Calculated properties

At the PET-OMat-S (machine-learned potential) level, the Ce-La-Cu compound CeLaCu₄ (No. 216) shows a formation energy of -0.1 eV per atom. According to optB88-vdW, CaO₂ (calcium peroxide) (No. 139) (remark: doubtful) has a hole effective mass mh* harmonically averaged over directions of 1.934 mₑ.